Simulation summary

DFT (r2SCAN) gives TiV4Ga (space group Cmmm) an imaginary part of the dielectric constant due to interband transitions at 0.5 eV of 30, an imaginary part of the dielectric constant due to interband transitions at 0.75 eV of 57, an imaginary part of the dielectric constant due to interband transitions at 1 eV of 55, an imaginary part of the dielectric constant due to interband transitions at 1.25 eV of 40, an imaginary part of the dielectric constant due to interband transitions at 1.5 eV of 36 and an imaginary part of the dielectric constant due to interband transitions at 2 eV of 20.
DFT (r2SCAN) gives RhNb₃ (space group Fm3̄m) an imaginary part of the dielectric constant due to interband transitions at 3 eV of 20 and an imaginary part of the dielectric constant due to interband transitions at 5 eV of 14.
r2SCAN+rVV10 gives Bi₂Au₂Sr (space group I4/mmm) an imaginary part of the dielectric constant due to interband transitions at 0.5 eV of 29, an imaginary part of the dielectric constant due to interband transitions at 0.75 eV of 22, an imaginary part of the dielectric constant due to interband transitions at 1 eV of 13, an imaginary part of the dielectric constant due to interband transitions at 1.25 eV of 9.9, an imaginary part of the dielectric constant due to interband transitions at 1.5 eV of 8.7 and an imaginary part of the dielectric constant due to interband transitions at 2 eV of 18.
r2SCAN+rVV10 gives YAuSnTe3 (space group Cmcm) an imaginary part of the dielectric constant due to interband transitions at 3 eV of 21 and an imaginary part of the dielectric constant due to interband transitions at 5 eV of 6.7.
DFT (r2SCAN) gives NiTaP₂ (space group Pnma) an imaginary part of the dielectric constant due to interband transitions at 3 eV of 14 and an imaginary part of the dielectric constant due to interband transitions at 5 eV of 14.
DFT (r2SCAN) predicts that Al₂Rh₃Sc (space group P4/mmm) has an imaginary part of the dielectric constant due to interband transitions at 3 eV of 11 and an imaginary part of the dielectric constant due to interband transitions at 5 eV of 12.
DFT (r2SCAN) gives Ag₃LiCl₆ (space group Cmmm) an imaginary part of the dielectric constant due to interband transitions at 0.5 eV of 31, an imaginary part of the dielectric constant due to interband transitions at 0.75 eV of 16, an imaginary part of the dielectric constant due to interband transitions at 1 eV of 7.2, an imaginary part of the dielectric constant due to interband transitions at 1.25 eV of 2.3, an imaginary part of the dielectric constant due to interband transitions at 1.5 eV of 0.82 and an imaginary part of the dielectric constant due to interband transitions at 2 eV of 2.3.
DFT (r2SCAN) predicts that MgIn2Al (space group P4mm) has an imaginary part of the dielectric constant due to interband transitions at 3 eV of 3.9 and an imaginary part of the dielectric constant due to interband transitions at 5 eV of 0.82.
DFT (r2SCAN) gives Sn₂CuRh₂ (space group Pmma) an imaginary part of the dielectric constant due to interband transitions at 0.5 eV of 54, an imaginary part of the dielectric constant due to interband transitions at 0.75 eV of 32, an imaginary part of the dielectric constant due to interband transitions at 1 eV of 23, an imaginary part of the dielectric constant due to interband transitions at 1.25 eV of 19, an imaginary part of the dielectric constant due to interband transitions at 1.5 eV of 14 and an imaginary part of the dielectric constant due to interband transitions at 2 eV of 11.
DFT (r2SCAN) predicts that SnV₆Sb (space group Pm3̄) has an imaginary part of the dielectric constant due to interband transitions at 0.5 eV of 59, an imaginary part of the dielectric constant due to interband transitions at 0.75 eV of 44, an imaginary part of the dielectric constant due to interband transitions at 1 eV of 39, an imaginary part of the dielectric constant due to interband transitions at 1.25 eV of 45, an imaginary part of the dielectric constant due to interband transitions at 1.5 eV of 38 and an imaginary part of the dielectric constant due to interband transitions at 2 eV of 30.
DFT (r2SCAN) predicts that CdAu₂Ce (space group Fm3̄m) has an imaginary part of the dielectric constant due to interband transitions at 0.5 eV of 66, an imaginary part of the dielectric constant due to interband transitions at 0.75 eV of 42, an imaginary part of the dielectric constant due to interband transitions at 1 eV of 28, an imaginary part of the dielectric constant due to interband transitions at 1.25 eV of 21, an imaginary part of the dielectric constant due to interband transitions at 1.5 eV of 12 and an imaginary part of the dielectric constant due to interband transitions at 2 eV of 9.8.
DFT (r2SCAN) predicts that Ca2Pd2ZnGa (space group Ibam) has an imaginary part of the dielectric constant due to interband transitions at 3 eV of 5.8 and an imaginary part of the dielectric constant due to interband transitions at 5 eV of 4.2.
DFT (r2SCAN) predicts that CuSrAs₂ (space group P4/nmm) has an imaginary part of the dielectric constant due to interband transitions at 3 eV of 5.9 and an imaginary part of the dielectric constant due to interband transitions at 5 eV of 7.6.
DFT (r2SCAN) predicts that Fe₅Mg (space group F4̄3m) has an imaginary part of the dielectric constant due to interband transitions at 3 eV of 15 and an imaginary part of the dielectric constant due to interband transitions at 5 eV of 4.9.
DFT (r2SCAN) predicts that Sn₂PdBa (space group Cmcm) has an imaginary part of the dielectric constant due to interband transitions at 3 eV of 8.9 and an imaginary part of the dielectric constant due to interband transitions at 5 eV of 5.9.
DFT (r2SCAN) predicts that Mn₂PrSi₂ (space group I4/mmm) has an imaginary part of the dielectric constant due to interband transitions at 0.5 eV of 19, an imaginary part of the dielectric constant due to interband transitions at 0.75 eV of 24, an imaginary part of the dielectric constant due to interband transitions at 1 eV of 19, an imaginary part of the dielectric constant due to interband transitions at 1.25 eV of 20, an imaginary part of the dielectric constant due to interband transitions at 1.5 eV of 18 and an imaginary part of the dielectric constant due to interband transitions at 2 eV of 17.
r2SCAN+rVV10 predicts that Y₈Si₃PTe₄ (space group R3̄m) has an imaginary part of the dielectric constant due to interband transitions at 3 eV of 8.5 and an imaginary part of the dielectric constant due to interband transitions at 5 eV of 10.
DFT (r2SCAN) predicts that V4Sn2CN (space group P-3m1) has an imaginary part of the dielectric constant due to interband transitions at 3 eV of 15 and an imaginary part of the dielectric constant due to interband transitions at 5 eV of 12.
DFT (r2SCAN) gives Ga₆Cu₆Y (space group Immm) an imaginary part of the dielectric constant due to interband transitions at 0.5 eV of 61, an imaginary part of the dielectric constant due to interband transitions at 0.75 eV of 38, an imaginary part of the dielectric constant due to interband transitions at 1 eV of 35, an imaginary part of the dielectric constant due to interband transitions at 1.25 eV of 33, an imaginary part of the dielectric constant due to interband transitions at 1.5 eV of 27 and an imaginary part of the dielectric constant due to interband transitions at 2 eV of 25.
DFT (r2SCAN) gives Al₄Ga₃CuSr₂ (space group P4̄m2) an imaginary part of the dielectric constant due to interband transitions at 0.5 eV of 43, an imaginary part of the dielectric constant due to interband transitions at 0.75 eV of 33, an imaginary part of the dielectric constant due to interband transitions at 1 eV of 20, an imaginary part of the dielectric constant due to interband transitions at 1.25 eV of 23, an imaginary part of the dielectric constant due to interband transitions at 1.5 eV of 19 and an imaginary part of the dielectric constant due to interband transitions at 2 eV of 28.
DFT (r2SCAN) predicts that Ga₃Ni₂Ba₂ (space group C2/m) has an imaginary part of the dielectric constant due to interband transitions at 0.5 eV of 61, an imaginary part of the dielectric constant due to interband transitions at 0.75 eV of 37, an imaginary part of the dielectric constant due to interband transitions at 1 eV of 24, an imaginary part of the dielectric constant due to interband transitions at 1.25 eV of 19, an imaginary part of the dielectric constant due to interband transitions at 1.5 eV of 20 and an imaginary part of the dielectric constant due to interband transitions at 2 eV of 16.
DFT (r2SCAN) predicts that Pt₄MgGe₂ (space group P4₂/mnm) has an imaginary part of the dielectric constant due to interband transitions at 3 eV of 11 and an imaginary part of the dielectric constant due to interband transitions at 5 eV of 6.7.
DFT (r2SCAN) predicts that Zn₆Cu₆Zr (space group Immm) has an imaginary part of the dielectric constant due to interband transitions at 3 eV of 10 and an imaginary part of the dielectric constant due to interband transitions at 5 eV of 6.9.
DFT (r2SCAN) predicts that RhSe (space group R3m) has an imaginary part of the dielectric constant due to interband transitions at 3 eV of 12 and an imaginary part of the dielectric constant due to interband transitions at 5 eV of 6.8.